Simulation summary

At the PBEsol on HSE06 geometries level, an Al dopant on a Hf site complexed with an Al dopant on a Hf site (Al<sub>Hf</sub>–Al<sub>Hf</sub>) in polar orthorhombic hafnia in No. 29 (charge -1, spin 1/2, about C1 symmetry, nucleus: Hf with 7 O at 2.05 to 2.33 Å, 3.48 Å from the atom with the most spin) (remark: this charge is never the stable one; the electron may be partly the host's own; the isotropic part lacks core polarization) shows an isotropic ¹⁷⁷Hf hyperfine coupling a of -5.65 MHz and an axial ¹⁷⁷Hf hyperfine coupling b (A∥ = a + 2b) of 0.30 MHz.

At the PBEsol on HSE06 geometries level, an Y dopant on a Zr site complexed with a W dopant on a Hf site (Y<sub>Zr</sub>–W<sub>Hf</sub>) in ordered Hf<sub>0.5</sub>Zr<sub>0.5</sub>O<sub>2</sub> in No. 7 (polar orthorhombic phase, Hf and Zr in alternate (001) planes, charge -1, spin 1, about C1 symmetry, nucleus: Hf with 7 O at 2.05 to 2.24 Å, 3.52 Å from the atom with the most spin) (remark: hardly checked against measurements for such a metal; the isotropic part lacks core polarization) shows an isotropic ¹⁷⁷Hf hyperfine coupling a of 5.87 MHz and an axial ¹⁷⁷Hf hyperfine coupling b (A∥ = a + 2b) of 0.37 MHz.